When Li$_{8}$NpO$_{6}$ (lithium neptunium oxide) (R$\bar{3}$, No. 148) is calculated with r2SCAN, the effective density of states in the valence band at 300 K is 2.4e+21 cm^-3, the energy separation to the next valence band of the same spin is 0.00 eV and the ΔE to VB top of opposite spin is 2.45 eV.
We ran r²SCAN+U+rVV10 on Rb2NaVBr6 (Fm-3m) and found that its effective density of states in the valence band at 300 K is 2.5e+20 cm^-3, its energy separation to the next valence band of the same spin is 0.06 eV and its ΔE to VB top of opposite spin is 0.18 eV.
We ran r²SCAN+U on γ-V$_{2}$CoO$_{6}$ and found that its effective density of states in the valence band at 300 K is 2.4e+20 cm^-3, its energy separation to the next valence band of the same spin is 0.09 eV and its ΔE to VB top of opposite spin is 0.21 eV.
We ran r2SCAN on Rb$_{3}$Ca$_{2}$NpO$_{6}$ (rubidium calcium neptunium oxide) (C2/m, No. 12) and found that its effective density of states in the valence band at 300 K is 9.1e+20 cm^-3, its energy separation to the next valence band of the same spin is 0.50 eV and its ΔE to VB top of opposite spin is 2.06 eV.
When PdP3O9 (Cc) is calculated with r2SCAN, the effective density of states in the valence band at 300 K is 2.1e+20 cm^-3, the energy separation to the next valence band of the same spin is 0.00 eV and the ΔE to VB top of opposite spin is 0.75 eV.
When Ba$_{4}$Sn$_{3}$VO$_{12}$ (barium tin vanadium oxide) (I4/mmm, No. 139) is calculated with r²SCAN+U, the effective density of states in the valence band at 300 K is 9.5e+19 cm^-3, the energy separation to the next valence band of the same spin is 1.09 eV and the ΔE to VB top of opposite spin is 1.09 eV.
We ran r²SCAN+U on Li$_{4}$CrSnO$_{6}$ (lithium chromium tin oxide) (C2, No. 5) and found that its effective density of states in the valence band at 300 K is 2.5e+20 cm^-3, its energy separation to the next valence band of the same spin is 0.14 eV and its ΔE to VB top of opposite spin is 0.74 eV.
When AgV$_{2}$P$_{3}$O$_{11}$ (C2/c, No. 15) is calculated with r²SCAN+U, the effective density of states in the valence band at 300 K is 1.5e+20 cm^-3, the energy separation to the next valence band of the same spin is 0.04 eV and the ΔE to VB top of opposite spin is 1.04 eV.
When Na3Sc2USe6 (C2/m) is calculated with r2SCAN, the effective density of states in the valence band at 300 K is 2.4e+20 cm^-3, the energy separation to the next valence band of the same spin is 0.00 eV and the ΔE to VB top of opposite spin is 1.86 eV.
When Th$_{3}$Am$_{2}$O$_{9}$ (thorium americium oxide) (I$\bar{4}$m2, No. 119) is calculated with r2SCAN, the effective density of states in the valence band at 300 K is 2.4e+20 cm^-3, the energy separation to the next valence band of the same spin is 0.00 eV and the ΔE to VB top of opposite spin is 2.15 eV.
We ran r2SCAN on PuCl$_{3}$ (plutonium chloride) (P6$_{3}$/m, No. 176) and found that its effective density of states in the valence band at 300 K is 1.1e+21 cm^-3, its energy separation to the next valence band of the same spin is 0.03 eV and its ΔE to VB top of opposite spin is 1.82 eV.
We ran r²SCAN+U+rVV10 on Cs$_{2}$TlTiCl$_{6}$ (cesium thallium titanium chloride) (P$\bar{1}$, No. 2) and found that its effective density of states in the valence band at 300 K is 1.9e+20 cm^-3, its energy separation to the next valence band of the same spin is 1.04 eV and its ΔE to VB top of opposite spin is 1.10 eV.
We ran r2SCAN on LaVS$_{3}$ (lanthanum vanadium sulfide) (Pnma, No. 62) and found that its effective density of states in the valence band at 300 K is 1.1e+20 cm^-3, its energy separation to the next valence band of the same spin is 0.00 eV and its ΔE to VB top of opposite spin is 0.19 eV.
When YBiCr$_{2}$O$_{8}$ (yttrium bismuth chromium oxide) (F222, No. 22) is calculated with r²SCAN+U, the effective density of states in the valence band at 300 K is 7.2e+19 cm^-3, the energy separation to the next valence band of the same spin is 0.43 eV and the ΔE to VB top of opposite spin is 1.89 eV.
When Tl$_{2}$NiCo$_{3}$F$_{12}$ (thallium nickel cobalt fluoride) (C2/m, No. 12) is calculated with r²SCAN+U, the effective density of states in the valence band at 300 K is 1.2e+21 cm^-3, the energy separation to the next valence band of the same spin is 0.03 eV and the ΔE to VB top of opposite spin is 0.40 eV.
We ran r²SCAN+U+rVV10 on FeF$_{6}$ (iron fluoride) (C2/c, No. 15) and found that its effective density of states in the valence band at 300 K is 2.5e+21 cm^-3, its energy separation to the next valence band of the same spin is 0.00 eV and its ΔE to VB top of opposite spin is 0.01 eV.
When KVCl4 (I41/amd) is calculated with r²SCAN+U+rVV10, the effective density of states in the valence band at 300 K is 5.2e+20 cm^-3, the energy separation to the next valence band of the same spin is 0.00 eV and the ΔE to VB top of opposite spin is 1.66 eV.
When CuC10N2H6I4Cl2 (P-1) is calculated with r²SCAN+rVV10, the effective density of states in the valence band at 300 K is 4.7e+20 cm^-3, the energy separation to the next valence band of the same spin is 0.10 eV and the ΔE to VB top of opposite spin is 0.13 eV.
When K$_{2}$NiSnO$_{4}$ (potassium nickel tin oxide) (C2, No. 5) is calculated with r²SCAN+U, the effective density of states in the valence band at 300 K is 8.7e+19 cm^-3, the energy separation to the next valence band of the same spin is 0.36 eV and the ΔE to VB top of opposite spin is 0.06 eV.
When TlMgVBr$_{6}$ (thallium magnesium vanadium bromide) (C2, No. 5) is calculated with r²SCAN+U+rVV10, the effective density of states in the valence band at 300 K is 9.7e+19 cm^-3, the energy separation to the next valence band of the same spin is 0.14 eV and the ΔE to VB top of opposite spin is 0.01 eV.
We ran r²SCAN+rVV10 on Rb$_{2}$LiAmBr$_{6}$ (rubidium lithium americium bromide) (Fm$\bar{3}$m, No. 225) and found that its effective density of states in the valence band at 300 K is 3e+20 cm^-3, its energy separation to the next valence band of the same spin is 0.00 eV and its ΔE to VB top of opposite spin is 0.91 eV.
When C$_{6}$H$_{20}$CuMnO$_{16}$ (P$\bar{1}$, No. 2) is calculated with r²SCAN+U+rVV10, the effective density of states in the valence band at 300 K is 8.5e+20 cm^-3, the energy separation to the next valence band of the same spin is 0.01 eV and the ΔE to VB top of opposite spin is 0.38 eV.
We ran r²SCAN+U on ZnNiSnO$_{9}$P$_{2}$ (Pnma, No. 62) and found that its effective density of states in the valence band at 300 K is 2.4e+20 cm^-3, its energy separation to the next valence band of the same spin is 0.00 eV and its ΔE to VB top of opposite spin is 0.56 eV.
When Cs$_{2}$RbRuCl$_{6}$ (cesium rubidium ruthenium chloride) (Fm$\bar{3}$m, No. 225) is calculated with r²SCAN+rVV10, the effective density of states in the valence band at 300 K is 4e+20 cm^-3, the energy separation to the next valence band of the same spin is 0.00 eV and the ΔE to VB top of opposite spin is 0.36 eV.